compound & space group & theory & remark & result \\
\hline
orthorhombic GaNi₃Ca₄ & Pmm2, No. 25 & r2SCAN & - & permittivity at 633 nm (ε1) -3.7; permittivity at 633 nm (ε2) 14 \\
triclinic Cu₁₃Si₂ & P1̄, No. 2 & r2SCAN & metallic, and in good metals electrons carry most of the heat & bulk over shear modulus 3.14; longitudinal sound speed 5.25 km/s; transverse sound speed 2.48 km/s; mean sound speed 2.79 km/s; Debye temperature 368 K; minimum lattice thermal conductivity 1.1 W/(m K) \\
monoclinic CrPb₂NaCl₈ & P2/m, No. 10 & r2SCAN+U+rVV10 & - & electron effective mass 5.70 m_e \\
HgSnSe & Cmme & r2SCAN+rVV10 & - & mean Bader charge (Hg) -0.01 e; mean Bader charge (Sn) 0.90 e; mean Bader charge (Se) -0.88 e \\
SrPtP & P213 & r2SCAN & - & interband ε2 (0.5 eV) 36; interband ε2 (0.75 eV) 41; interband ε2 (1 eV) 28; interband ε2 (1.25 eV) 13; interband ε2 (1.5 eV) 10; interband ε2 (2 eV) 9.1 \\
tetragonal FeOF & P4₁2₁2, No. 92 & r2SCAN+U shifted to the HSE06 gap & - & onset of direct absorption at 1 per μm 3.68 eV; calculated onset above band gap 0.13 eV; onset of direct absorption at 10 per μm 3.82 eV; direct absorption at 589 nm 0.00 per μm; efficiency of an ideal solar cell 0.5 μm thick by direct absorption 0.7 % \\
RbBiMnTe3 & P21/m & r2SCAN+rVV10 & - & sizes of spin moments (with spin-orbit coupling, Mn) 4.28 μB \\
orthorhombic AlMn₂ & Cmcm, No. 63 & r2SCAN & - & mean Bader basin volume (Mn) 14.8 Å³; mean Bader basin volume (Al) 12.9 Å³ \\